1. C27O6Sr4 [P321, trigonal]: r2SCAN+rVV10 volume 12 Å³ per atom
2. Hf2MnPb2 [I4/mmm, tetragonal]: r²SCAN volume 24 Å³ per atom
3. SrAu2SnS4 [C2221]: r²SCAN magnetic moment 0.0 μB per atom
4. NaNpO3 [Pnma, orthorhombic]: r²SCAN magnetic moment 0.4 μB per atom
5. Ge4Ir [P3_121, trigonal]: r²SCAN volume 18 Å³ per atom
6. Si4Ta5 [P2_1/c, monoclinic]: r²SCAN density 12.07 g/cm³, cohesive energy 7.00 eV/atom, states at Fermi level 0.534 per eV per atom
7. BIr2Zn2 [P4/mbm, tetragonal]: PBEsol density 13.27 g/cm³, energy above competing phases 56 meV/atom, states at Fermi level 0.40 per eV per atom
8. LuO3Y [R-3, rhombohedral]: HSE06 theoretical least direct gap 6.02 eV
9. B10Hf5PbTa2Tl [P3m1, trigonal]: r²SCAN bulk modulus 147 GPa
10. BiPb2RbSe4 [Pmm2, orthorhombic]: r2SCAN+rVV10 magnetic moment 0.0 μB per atom
11. Cu2O7ThTi2 [C2/m, monoclinic]: HSE06 magnetic moment 0.0 μB per atom
12. Sc8C5H3 [P-4m2]: PBEsol formation energy -0.6 eV per atom